| compound | case | theory | effective coordination number of Al | mean bond length of Al [Å] | effective coordination number of Hf | mean bond length of Hf [Å] | effective coordination number of O | mean bond length of O [Å] |
|---|---|---|---|---|---|---|---|---|
| vacancy-compensated Al-doped HfO2 (monoclinic, P21/c) with 6.25% Al on cation sites and 1.56% vacancies on O sites | on a (111) polar-phase template at +2% epitaxial strain, in its own energetically favored orientation, one Hf30Al2O63 quasirandom configuration | r²SCAN+rVV10 | 5.4 | 1.947 | 6.6 | 2.117 | 3.3 | 2.104 |